DFT results

Within rev-vdW-DF2, BF adsorbed on the Rh (211) facet is found to have a d_min(B–Rh), adsorbate B to surface Rh of 2.19 Å and a r(B–F) within the adsorbate of 1.34 Å.